{"formula": "interstitial fluorine just below the Co/Si-terminated (100) surface of CoSi", "case": "most stable subsurface site within 2.15 Å of the surface, 1.3 F per nm²", "xc": "rev-vdW-DF2", "lowest of the three F normal-mode frequencies in a rigid host [cm-1]": 244, "median of the three fluorine vibration frequencies in the rigid-lattice approximation [cm-1]": 353, "frozen-host frequency of the hardest of the three vibrational modes of the fluorine atom [cm-1]": 410}
{"formula": "subsurface F_i in Mo(110)", "case": "least tightly bound of 6 adsorbed F per cell (10.7 per nm²), incorporated at its most favorable site 2.15 to 4.3 Å into the slab, with the others kept on the surface", "xc": "rev-vdW-DF2", "lowest of the three F normal-mode frequencies in a rigid host [cm-1]": 313, "median of the three fluorine vibration frequencies in the rigid-lattice approximation [cm-1]": 487, "frozen-host frequency of the hardest of the three vibrational modes of the fluorine atom [cm-1]": 522}